1. ScPd5Au2 (Pbam, #55): r2SCAN interband ε2 (3 eV) 15, interband ε2 (5 eV) 5.7
2. LaCo3Sn2 (P63/mmc): r2SCAN interband ε2 (3 eV) 11, interband ε2 (5 eV) 7.4